formula, space group, functional, result
NO₆TeY, Cmce, r2SCAN+rVV10 shifted to the HSE06 gap, static refractive index n(0) 1.84; high-frequency dielectric constant 3.38; RI at 589 nm 1.88; long-wavelength Δn 0.095; birefringence Δn at 589 nm 0.103; Abbe number (ν_d) 32
BiScSe3, P21/m, r2SCAN+rVV10 shifted to the HSE06 gap, static refractive index n(0) 3.16; high-frequency dielectric constant 10.0; RI at 589 nm 3.82; long-wavelength Δn 0.201; birefringence Δn at 589 nm 0.400; threshold energy for direct absorption of 1 per micrometer 2.02 eV